Simulation summary

crystal	space group	case	functional	remark	result
cubic diamond (carbon)	-	substitutional Ru, charge +1, spin 1/2, about D2d symmetry, nucleus: C with 4 C at 1.54 to 1.56 Å, 2.96 Å from the atom with the most spin, mean of 8 alike	DD-PBE0 on HSE06 geometries	-	¹³C Fermi contact term a -1.20 MHz; dipolar ¹³C hyperfine coupling constant T (A∥ = a_iso + 2T) 0.64 MHz; net spin within the atom's Voronoi cell -0.001 electrons
amorphous In-Zn-O with In:Zn = 1:2	-	O atom (bonded to 1 In and 3 Zn at 1.94 to 2.19 Å), defect-free, melt-quenched sample 6	r2SCAN with semicore states	such values missed their lab check; a learned potential made the glass	oxygen-17 quadrupolar coupling C_Q 2.64 MHz
reaction of [Co(H₂O)₆]²⁺ with C₇H₃NO₄²⁻ in water to give [Co(C₇H₃NO₄)(H₂O)₃] and 3 H₂O	-	ligand, in any protonation state: dipicolinate	PBE0-D3(BJ)/SMD//B3LYP-D4 with 12 explicit outer waters	the same calculation in ωB97M-V/SMD missed its lab check; the method's mean absolute error on like measurements is 3.3 log units; a structure keeps a stray imaginary mode	log stability constant (log₁₀ K) at 25 °C 12.3
gas-phase ligand exchange between Co(CH₂CHCH₂)(CO)₃ and SiH₂I₂ to form CoI(CO)₃ and SiH₂ICH₂CHCH₂	-	-	transition-state theory with Eckart tunneling on r2SCAN-D4//ωB97X-D3(BJ)	not checked against measurements; needs a change of spin, so may be far slower; another path, which needs no crossing of spins, may set the rate	decadic logarithm of the infinite-pressure rate coefficient in cm³ s⁻¹ molecule⁻¹ for the triplet route at 100 °C -38.3; decadic logarithm of the infinite-pressure rate coefficient in cm³ s⁻¹ molecule⁻¹ for the triplet route at 200 °C -33.2; decadic logarithm of the infinite-pressure rate coefficient in cm³ s⁻¹ molecule⁻¹ for the triplet route at 300 °C -29.8; decadic logarithm of the infinite-pressure rate coefficient in cm³ s⁻¹ molecule⁻¹ for the triplet route at 400 °C -27.4
clean Si(001)-2×1	-	band of the symmetric Si-Cl stretch of Cl bonded to Si (mixed with the Ge-Si stretch of Si bonded to three Cl and Ge; the higher in wavenumber of 2 such; one mode per cell) at the reacting site after the step SiHCl3(g) → SiCl3* + H* (at the two atoms of one dimer (bare Si and bare Ge)), 2.4 nm² cell	rev-vdW-DF2	not checked against measurements; the product may have lower forms	IR band intensity per simulation cell (electric field along the surface normal) 24 km/mol
Ge(100)-(2×1) with every dimer capped by one OH and one H, the OH groups aligned on one side of the row	-	In atom (in C2H6In; bonded to 2 C, and to 2 O of the surface) of the adsorbed product of the step O-H* + InMe3 → O-InMe2* + CH4, surface coverage 0.78 nm⁻²	r2SCAN ΔSCF on r2SCAN+rVV10 geometries	its lab check passed, but had no case like this; its calibration, in a metal, may not carry over; the product may have lower forms	binding energy E_b of the indium 3d5/2 level with respect to the vacuum level of the surface without adsorbates (calibrated to one measured line) 449.19 eV
Si₂H₆ on Si-terminated tetragonal MoSi₂(112) in the presence of preadsorbed fluorine (14.5 × 10¹⁴ atoms/cm²)	-	surface cell area 1.24 nm²	rev-vdW-DF2	this method missed its lab check on clean surfaces; the surface itself rearranges; the layer rearranges into a lower form than its reference; may include a further rebuilding of the surface	ΔE_ads (negative for stable adsorption) -0.48 eV; E_ads − E_ads(clean surface), positive if weaker -0.09 eV
bromellite (beryllia)	-	Ag replacing Be	hybrid DFT (HSE06)	-	PL band width W(300 K) for electron capture by the 0 state 0.81 eV
orthorhombic lead zirconium oxide	-	Hf replacing Pb, on the 4g position, coordinated by 4 O at 2.50 Å on average, in its most favourable growth limit, with μ_Hf = -6.42 eV and μ_Pb = 0 eV relative to the elemental phases	r2SCAN with HSE06 band edges	not converged with the cell's size; not checked against measurements	formation energy at the VBM for charge state -1 7.52 eV
ZrN (zirconium mononitride)	Fm3̄m	under uniaxial compression along [111], all other stress components relaxed	RPBE	not checked against measurements	ideal strength in compression (first peak of true stress vs. strain) 52.1 GPa; engineering compression strain ε_peak corresponding to the peak stress 20 %
reaction Si2Cl6* → SiCl2SiCl3* + Cl* on Si-terminated PtSi(011) (axes b < a < c) precovered with 3.8 CH3 per nm²	-	surface cell area 1.58 nm²	optB88-vdW//rev-vdW-DF2	the same calculation in rev-vdW-DF2 missed its lab check on clean surfaces' barriers; DFT didn't follow the whole path	forward barrier E_a,fwd, referenced to the adsorbed reactant 0.46 eV; apparent activation energy relative to the gas-phase reactant -0.33 eV; transition-state energy relative to that on the clean surface, both referenced to the gas phase -0.11 eV
monoclinic hafnium dioxide	-	Sn–C defect pair (Sn_Hf–C_O), charge +2, on the O site with 3 Hf at 2.04 to 2.14 Å, atom: Sn with 2 O at 2.02 to 2.13 Å and 1 C at 2.09 Å, part of the defect	PBEsol ΔSCF on r2SCAN geometries	such values missed their lab check, which had only other elements	ΔE_B(Sn 3d) relative to Sn_Hf (q = 0) -0.41 eV
reaction Ni(iPr-amd)2* → Ni(CH3CH(CH2)NC(CH3)NCH(CH3)CH3)(iPr-amd)* + H* on Al/Ni-terminated NiAl(110) precovered with 12.2 Al per nm²	-	1.64 nm² cell, iPr-amd: N,N'-diisopropylacetamidinate	harmonic transition-state theory on r2SCAN+rVV10//rev-vdW-DF2	the same calculation in rev-vdW-DF2 missed its lab check on clean surfaces' barriers; the surface itself rearranges; may be too fast, as any rise to the separated fragments isn't counted	log₁₀ of the forward rate constant k_f (s⁻¹) at 200 °C 0.9; log₁₀ of the forward rate constant k_f (s⁻¹) at 300 °C 3.0; log₁₀ of the forward rate constant k_f (s⁻¹) at 400 °C 4.4; log10 of the reactive uptake coefficient per gas-surface collision at T = 300 °C 0.0
intermediate in the gas-phase reaction IrCl(CO)₃ + SiH₂Cl₂ → Ir(SiHCl₂)(CO)₃ + HCl	-	singlet, Ir–Cl not yet broken, Ir–Si already formed, no other reacting bond present	PW6B95-D3(BJ)//ωB97X-D3(BJ)	not checked against measurements	relative enthalpy at 298 K (vs. separated reactants) -58.9 kJ/mol
clean β-Si₃N₄(0001) slab	-	Al atom (in C4H10AlO; bonded to O and C, and to 3 N of the surface) of the adsorbed product of the step AlMe2(OiPr) → AlMe(OiPr)* + Me*, surface coverage 0.67 nm⁻²	r2SCAN ΔSCF on r2SCAN+rVV10 geometries	its lab check passed, but had no case like this; the surface is metastable, as it has a lower form; its calibration, in a metal, may not carry over; the product may have lower forms	binding energy E_b of the aluminum 2p3/2 level with respect to the vacuum level of the surface without adsorbates (calibrated to one measured line) 79.90 eV
step TaF* → Ta* + F* on the Al-terminated Al₃Ta(110) surface with a F precoverage of 8.6 nm⁻²	-	surface cell area 1.4 nm²	optB88-vdW//rev-vdW-DF2	the same calculation in rev-vdW-DF2 missed its lab check on clean surfaces' barriers; the surface itself rearranges; the layer rearranges into a higher form than its reference, and a lower one may exist; the barrier may be too high, as the path starts above the reactants' lowest state; the saddle has no imaginary mode on a rigid slab	forward barrier E_a,fwd, referenced to the adsorbed reactant 2.10 eV
O₂* on Ru(101̄5) bearing 2.4 pre-adsorbed N,N′-dimethylacetamidinate (Me-amd) ligands per nm²	-	1.69 nm² cell, Me-amd: N,N'-dimethylacetamidinate	optB88-vdW//rev-vdW-DF2	the same calculation in rev-vdW-DF2 missed its lab check on clean surfaces; an adsorbed state may be short-lived; it may split as it lands	ΔE_ads (negative for stable adsorption) -2.37 eV
gaseous RhFCl2	-	name: dichlorofluororhodium	G0W0@ωB97X-D3(BJ)//ωB97X-D3(BJ)	not checked against measurements	E_B of occupied level 25 (numbered from the HOMO, degenerate levels grouped) 25.8 eV; E_B of occupied level 26 (numbered from the HOMO, degenerate levels grouped) 35.8 eV
α-cristobalite SiO₂(101) at a hydroxyl coverage of 4.9 nm⁻² (one OH per silanol Si)	-	reaction O-SiMe2Cl* + H2O → O-SiMe2(OH)* + HCl (co-reactant's ligand exchange; following O-H* + SiMe2Cl2 → O-SiMe2Cl* + HCl; the grafted Si is bonded to one O of the surface), 1.63 nm² supercell	transition-state theory on r2SCAN+rVV10	this method missed its lab check on barriers; a higher saddle may lie on the way	lg(k/s⁻¹) for passage over the barrier from the adsorbed state at 300 °C 2.0; lg(k/s⁻¹) for passage over the barrier from the adsorbed state at 400 °C 3.3
Ti5Si3	P63/mcm	N trapped at a vacancy of Ti, the lowest of the inequivalent Ti sites, N next to 5 Ti, including the vacancy's formation, N taken from N2 gas, removed Ti referred to the pure element	r2SCAN+rVV10 on rescaled r2SCAN geometries	not checked against measurements; a site further from the vacancy may bind it more	dissolution energy neglecting zero-point vibrations 0.04 eV; heat of solution with the ZPE correction calculated in r2SCAN 0.05 eV
HfO2/SiO2 on Si(110)	-	O atom (bonded to 2 Si at 1.68 to 1.75 Å and 1 Hf at 2.20 Å; 4.4 Å from the defect's centre; 1.9 Å into the amorphous SiO2 from the SiO2/HfO2 interface nearest the channel's upper face) at an O vacancy (charge +2; 0.6 Å into the amorphous SiO2 from the SiO2/HfO2 interface nearest the channel's upper face) in a stack	r2SCAN ΔSCF on HSE06 geometries	atoms' shifts narrowly missed their lab check; one small model of the interface; includes a wider rearrangement of the stack; a final state kept from drawing electrons into an empty level	ΔE_B(O 1s) relative to the average inside the defect-free amorphous SiO₂ on the upper channel surface 1.72 eV
ferroelectric o-phase (Pca21) Hf₀.₅Zr₀.₅O₂ (001) layer between two grounded Ti-terminated TiN (111) contacts	-	8 cation planes thick, ordered alloy, rock-salt TiN strained to fit the film, abrupt single-domain model, polarization counted from cubic fluorite, with Hf in place of all the outermost cations at its top interface	LDA on r2SCAN+rVV10 geometries	not checked against measurements; such voltages were far off in lab checks, mostly with the wrong sign	V_bi at D = 0 (top electron barrier minus bottom) 0.25 V
intermediate formed during F⁻-induced Ge–Si scission of the SiGe model cluster GeH₂(SiH₃)-SiH₃ in water	-	1 further explicit water, etchant at 1 mol/L, direct path with no adduct; at this point: with the bond broken and a new group on the center	B3LYP-D4/C-PCM	-	Ge–Si distance to the leaving group 4.533 Å
CH₃CH(CH₂)CH₃ adsorbed on Al/Ru-terminated RuAl(110)	-	surface cell area 1.01 nm²	rev-vdW-DF2	a forced packing, past saturation	WF at 5.9 per nm² 3.89 eV; average Bader charge per adsorbate at a coverage of 5.9 nm⁻² -0.34 e; WF at 6.9 per nm² 3.83 eV; average Bader charge per adsorbate at a coverage of 6.9 nm⁻² -0.34 e; WF at 7.9 per nm² 3.53 eV; average Bader charge per adsorbate at a coverage of 7.9 nm⁻² -0.29 e